| Formula | Space group | Case | Theory | Remark | Result |
|---|---|---|---|---|---|
| gas-phase reaction SiMe3(SiH3) → SiMe2(SiH3) + Me | - | - | PBE0-D3(BJ) | - | ΔH_diss(298 K) of the bond 356.5 kJ mol⁻¹; reaction entropy at 298 K and 1 bar 173 J/(mol K) |
| [Ru(C8H5O4)(OH)(H2O)4]⁺ in aqueous solution | - | octahedral, doublet, ligand bound by 1 carboxyl O, protonated at carboxyl O; ligand, in any protonation state: phthalate | ωB97M-V/SMD//B3LYP-D4 with 12 explicit outer waters | - | summed IAO partial charge of the outer waters 0.37 e |
| Si | - | substitutional Ni (NiSi), M_tot = 0 μ_B at q = 0, M_tot = 1 μ_B at q = -1 | HISS | the spin is unsure; such values missed their lab check | vertical emission energy for radiative capture of an electron by the defect in charge state 0 0.48 eV; optical ionization energy (vertical) for electron detrapping from charge -1 0.92 eV; vertical emission energy for radiative hole capture at charge state -1 0.50 eV; vertical optical transition energy for hole ionization at q = 0 0.94 eV |
| Zn-Mo co-doped wurtzite AlN with 12.5% Zn and 4.17% Mo on the cation sites | - | unstressed, disorder represented by a single Al40Zn6Mo2N48 quasirandom cell | r2SCAN+rVV10 | - | mean Bader charge on Al atoms 2.50 e; mean Bader charge on Zn atoms 1.10 e; mean Bader charge on Mo atoms 2.26 e; mean Bader charge on N atoms -2.31 e |
| alpha-SnO | P4/nmm | Al on Sn's site | r2SCAN+rVV10 with HSE06 band edges + a hydrogenic model with r2SCAN's band mass | an unsure finite-size correction; this method missed its lab check | charge-state transition level (+/0) referenced to the VBM 0.26 eV; charge-state transition level (+/0) under the CBM 0.01 eV |
| surface reaction BH2Br_ads → BH2_ads + Br_ads on single-crystal Mo(110) | - | - | optB88-vdW//rev-vdW-DF2 | the same calculation in rev-vdW-DF2 missed its lab check; the saddle is mainly another motion than the bond's breaking | transition-state energy relative to the adsorbed reactant 0.03 eV; saddle-point energy with respect to the gaseous reactant -2.78 eV |
| rock-salt ScSe | Fm-3m | r2SCAN structure | r2SCAN + Boltzmann transport with a constant mean free path | this method missed its lab check; the lattice has imaginary phonons at 295 K in one or more functionals | initial slope dρ_H/dB of the ordinary Hall resistivity at 295 K (negative if electron-like) -2.00 ×10⁻¹⁰ m³/C |
| gaseous MgFCl | - | name: chlorofluoromagnesium | PBE0-D3(BJ)//ωB97X-D3(BJ) | - | vertical IE 11.70 eV |